formula & space group & case & method & calculated widest gap near the Fermi level [eV] & calculated gap between filled and empty levels [eV] \\
\hline
Zn₂Si₃O₈ & C2/m, #12 & neutral Siᵢ center, supercell of 39 atoms & hybrid DFT (HSE06) & 2.806 & 2.806 \\
Sb2Se2Te & R3m & - & HSE06+D3(BJ) & 0.614 & 0.614 \\